Calculated properties

rock-salt AlN co-doped with 33.3 at.% Mg and 16.7 at.% Ta (cation basis), no applied stress, one SQS realization with cell contents Al<sub>24</sub>Mg<sub>16</sub>Ta<sub>8</sub>N<sub>48</sub> by r²SCAN+rVV10 (remark: this method missed its lab check) -> total energy relative to the wurtzite structure 2.7 meV per formula unit
gas-phase reaction SiH3OC(CF3)(CHC(CF3)(O)) → SiH3OC(CF3)(CHCO) + CF3 by r²SCAN-D4//PBE0-D3(BJ) (remark: not checked against measurements) -> ΔH<sub>r</sub>(T = 298 K) 310.3 kJ mol⁻¹
Si, interstitial vanadium atom, M<sub>tot</sub> = 4 μ_B at q = +1, M<sub>tot</sub> = 5 μ_B at q = 0 by r²SCAN (remark: the spin is unsure; this level is far from its measurements) -> generalised configuration coordinate offset ΔQ between the +1 and 0 charge states 0.44 amu^½ Å, max. atomic displacement, +1/0 0.03 Å
gaseous SiCl2, name: silicon dichloride by r²SCAN-D4//ωB97X-D3(BJ) (remark: this method's mean absolute error is over its lab check's limit) -> vertical IP 9.79 eV, adiabatic electron affinity (AEA) 1.34 eV
amorphous indium gallium zinc oxide with an atomic ratio of In:Ga:Zn = 3:1:2, O atom (bonded to 2 In and 1 Zn; to 3 In and 1 Zn without the defect; 3.31 Å from the defect) at an O vacancy holding two H (charge +2; as one H on metal and a hydroxyl; the missing O was bonded to 1 In, 1 Ga and 2 Zn; nearest metals Zn at 1.7 Å, Ga at 2.0 Å, Zn at 2.1 Å, In at 3.0 Å and Ga at 3.4 Å) by r²SCAN (remark: such values missed their lab check; a learned potential made the glass; includes a lasting rearrangement of the glass) -> ¹⁷O NMR quadrupolar coupling parameter C_Q 4.06 MHz, EFG tensor asymmetry 0.20
wurtzite Zn0.67Mg0.33O with Sc on 4.17% of the cation sites and compensating vacancies on 2.08% of the cation sites, stress-free, one quasi-random Zn29Mg16Sc2O48 cell by r²SCAN+rVV10 -> volume per cation site 23.49 Å^3, c/a ratio 1.551, mean wurtzite internal parameter u 0.3949
baddeleyite-type HfO<sub>2</sub>, point defect Si<sub>Hf</sub>, charge -1, spin 1/2, about C1 symmetry, nucleus: Hf with 7 O at 2.03 to 2.24 Å, 3.46 Å from the atom with the most spin by HSE (remark: the isotropic part lacks core polarization) -> smallest-magnitude principal value of the ¹⁷⁷Hf hyperfine tensor 14.2 MHz, principal component of A(¹⁷⁷Hf) with the second-largest magnitude 14.5 MHz, ¹⁷⁷Hf A-tensor eigenvalue of largest magnitude 17.2 MHz
aluminum nitride AlN, point defect Ta<sub>Al</sub>, N<sub>defect</sub> = 1e20 cm^-3, charge state +2, free-carrier scattering omitted by PBEsol (partly with r²SCAN force constants) + T-matrix and Boltzmann transport (remark: the same calculation in r2SCAN missed its lab check on dopants that give free carriers; the defect's scattering is probably a little low) -> lattice thermal conductivity perpendicular to the c axis at 300 K 94.1 W/(m K), c-axis lattice thermal conductivity κ<sub>L</sub> at 300 K 97.0 W/(m K)
α-quartz SiO2 in P3221, Mg on Si's site next to interstitial H, charge -1, C1 symmetry, local vibrational mode: the 3rd highest of 3, mostly of atoms other than the defect's H, in a phonon gap by PBEsol at r²SCAN's lattice (remark: its lab check passed, but had no case like this) -> harmonic frequency calculated in the 72-atom host supercell with one k-point 914 cm⁻¹
aqueous-phase reaction Ge(GeH<sub>3</sub>)(SiH<sub>3</sub>)(OH)-GeH<sub>3</sub> + F⁻ (Ge–Ge cleavage, SiGe cluster model), with 3 extra water molecules treated explicitly, 1 mol L⁻¹ etchant, direct pathway involving no adduct by PBE0-D3(BJ)/SMD//B3LYP-D4 (remark: this method missed its lab check; ωB97M-V's barriers for Ge and SiGe are far above those from measured etch rates) -> Gibbs free energy barrier at 25 °C (largest rise from the reactants or any preceding minimum) 131.5 kJ mol⁻¹, log10(k<sub>Eyring</sub>/s⁻¹) per bond at 25 °C with 1 mol/L etchant -10.2
the gas-phase dissociative electron attachment e⁻ + GeClI2 → GeI2 + Cl⁻ by r²SCAN-D4//ωB97X-D3(BJ) (remark: not checked against measurements) -> thermochemical threshold at 0 K -1.19 eV
zinc blende GeSi in F-43m, point defect Mn<sub>Ge</sub> by DD-RSH-CAM (remark: less sure for a partly filled d or f shell; this method missed its lab check) -> charge-state transition level (0/-) referenced to the VBM 0.44 eV, charge-state transition level (0/-) under the CBM 0.57 eV
TiAl3 in I4/mmm, Ni on Ti's site, rich limits set by the pure elements or spontaneous vacancies, ignoring other compounds by RPBE on r²SCAN geometries (remark: not checked against measurements) -> E<sub>sol</sub>(Ni), Ti-rich, μ_Ni = E<sub>bulk</sub>(Ni) 1.13 eV, E<sub>sol</sub>(Ni), Al-rich, μ_Ni = E<sub>bulk</sub>(Ni) -0.42 eV
InGaZnO<sub>4</sub>:Sb (R3m, 11.1% substitution on the In site, [Sb] = 1.4×10²¹ cm⁻³), layered Ga/Zn ordering, periodically repeated neutral impurities, r2SCAN lattice of the pure host crystal, spin-orbit coupling not included by HSE06 on r²SCAN geometries (remark: not checked against measurements) -> calculated centre of gravity of the impurity band in the band gap above the top of the valence band 2.09 eV, calculated bottom of the impurity band in the band gap, measured from the valence band maximum 1.72 eV, calculated upper edge of the in-gap impurity band relative to the VBM 2.16 eV, in-gap impurity band (IB) occupancy 100 %, Sb contribution to the impurity band in the band gap 33 %, contribution from the neighbours of Sb to the impurity band in the band gap 53 %
surface reaction Rh(CH<sub>3</sub>C(CH<sub>2</sub>)CH<sub>3</sub>)(PF<sub>3</sub>)<sub>2</sub>(ads) → Rh(PF<sub>3</sub>)<sub>2</sub>(ads) + CH<sub>3</sub>C(CH<sub>2</sub>)CH<sub>3</sub>(ads) on RhAl(110) with mixed Al/Rh termination by r²SCAN+rVV10//rev-vdW-DF2 (remark: the same calculation in rev-vdW-DF2 missed its lab check; a bond is so stretched that an adsorbate may be little more than its pieces; no saddle was found on the path) -> top of the proposed energy profile, referenced to the adsorbed reactant 0.00 eV
gas-phase reaction GeCl3(OH) → GeCl2(OH) + Cl by a collision-limit estimate on r²SCAN-D4//PBE0-D3(BJ) (remark: not checked against measurements) -> maximum possible log10 k∞ at 200 °C, k∞ in s⁻¹ -23.3, maximum possible log10 k∞ at 300 °C, k∞ in s⁻¹ -16.2, maximum possible log10 k∞ at 400 °C, k∞ in s⁻¹ -11.2
rutile TiO2 with 1 N for O and 1 interstitial H in 8 formula units, lowest arrangement found, stress-free, space group Cm by DD-PBE0 on r²SCAN+rVV10 geometries (remark: not checked against measurements) -> calculated band gap E<sub>g</sub> 3.17 eV
formation of Rh(SiH<sub>3</sub>)<sub>2</sub>Cl(CO)<sub>2</sub> from RhCl(CO)<sub>2</sub> and Si<sub>2</sub>H<sub>6</sub> by gas-phase oxidative addition by transition-state theory with Eckart tunneling on CCSD(T)//ωB97X-D3(BJ) (remark: the same calculation in ωB97M-V missed its lab check on rates; in ωB97M-V at 300 °C it's limited by collisions, so only an upper bound; overstated, as the saddle lies below the reactants; may be far slower at low pressure; its basis overbinds saddles with such heavy atoms, so the barrier is probably too low) -> log10 k at 100 °C (high-pressure limit, k in cm³ molecule⁻¹ s⁻¹) -9.5, log10 k at 200 °C (high-pressure limit, k in cm³ molecule⁻¹ s⁻¹) -9.4, log10 k at 300 °C (high-pressure limit, k in cm³ molecule⁻¹ s⁻¹) -9.5, log10 k at 400 °C (high-pressure limit, k in cm³ molecule⁻¹ s⁻¹) -9.8
hydroxylated m-ZrO<sub>2</sub>(-111) with 4.5 bridging OH/nm², reaction O-H* + RuCpEt(CO)2 → O-RuEt(CO)2* + CpH (RuCpEt(CO)2 = dicarbonyl(cyclopentadienyl)(ethyl)ruthenium), 1.33 nm² periodic slab, gas held at 10 Pa by transition-state theory on optB88-vdW//r²SCAN+rVV10 (remark: not checked against measurements) -> Arrhenius activation energy for desorption of the gaseous product at 250 °C 0.81 eV, log10(k<sub>des</sub>/s⁻¹) of the gaseous product at 250 °C 9.8
amorphous Si3N4 with 4.3 NH2 and 4.3 NH per nm², Mo(CO)6 adsorbed on a full inhibitor layer of HCOOH (bound by HCOOH + NH2* → CHO2* + NH3; 4.3 per nm²), less one molecule per cell,, 1.16 nm² cell, gas at 10 Pa by transition-state theory on optB88-vdW//r²SCAN+rVV10 (remark: not checked against measurements; one patch of a glass that a learned potential made; the slab has a lower form; with estimated vibrations) -> common logarithm of the fraction of sites occupied by the intact molecule at equilibrium at 250 °C, disregarding reactions -5.9
rock-salt AlN co-doped with 33.3 at.% Zn and 16.7 at.% V (cation basis), no applied stress, one SQS realization with cell contents Al<sub>24</sub>Zn<sub>16</sub>V<sub>8</sub>N<sub>48</sub> by r²SCAN+rVV10 (remark: this method missed its lab check) -> total energy relative to the wurtzite structure 323.1 meV per formula unit
SiH<sub>2</sub>Cl<sub>2</sub> on a GaN(0001) slab with NH<sub>2</sub> on three out of four top Ga atoms and NH<sub>3</sub> on the others, adsorbed as the whole molecule, 0.95 per square nanometre by rev-vdW-DF2//r²SCAN+rVV10 (remark: not checked against measurements; the slab has an unscreened polarization field) -> adsorption energy (negative if bound) -0.32 eV
gaseous SiF3(NH3), name: amminetrifluorosilicon by ωB97X-D3(BJ) -> zero-point vibrational energy (ZPVE) 1.281 eV, lowest harmonic vibrational frequency 116 cm⁻¹, harmonic wavenumber of the highest-frequency mode 3632 cm⁻¹
B2 TiRe, Fuchs–Sondheimer p = 0, no grain-boundary scattering, averaged over orientations by r²SCAN + SOC + a Boltzmann size-effect model (remark: not checked against measurements; its bulk resistivity comes from a calculation that missed its lab check) -> electrical resistivity as a 5 nm thin film at 295 K 13.1 μΩ-cm, electrical resistivity as a 10 nm thin film at 295 K 10.0 μΩ-cm, electrical resistivity as a 20 nm thin film at 295 K 8.39 μΩ-cm, electrical resistivity as a 50 nm thin film at 295 K 7.43 μΩ-cm